DFT results

formula & symmetry & system & theory & remark & result \\
\hline
Ta$_{2}$SnSi$_{3}$C$_{6}$ & P1 & - & optB88-vdW & doubtful: it includes the strain energy of another functional's geometry & ΔE$_{f}$ 0.53 eV/atom \\
AgH$_{2}$OCl & Pmma & (001) in-plane biaxial strain of +2%, no out-of-plane cell relaxation & DFT-r2SCAN & - & theoretical E$_{g}$ 1.98 eV \\
Mg$_{4}$Hf$_{4}$Cu$_{3}$AgAu$_{4}$ & P-43m & - & DFT-PBEsol & - & DOS within ~0.4 eV of E$_{F}$ 0.459 states/eV per atom \\
defect chalcopyrite cobalt thiogallate & - & all spins aligned parallel & DFT-PBEsol & - & largest local magnetic moment (spin contribution) 2.122 μ_B \\
Ru2Pd8Ga & C2/m & - & BEEF-vdW & - & DOS within ~0.4 eV of E$_{F}$ 1.112 states/eV per atom \\
V5IrSi2 & P-4m2 & - & DFT-PBEsol & - & volume 12.6 Å3/atom \\
PdS$_{6}$Br$_{2}$ & P-1 & +0.5% uniaxial strain parallel to [001] & DFT (LDA) & - & harmonic average of the effective mass of holes over crystal directions 1.306 m_0 \\
Au8In2Sb & C2/m & - & MS1 & doubtful: it includes the strain energy of another functional's geometry & ΔE$_{f}$ -0.09 eV/atom \\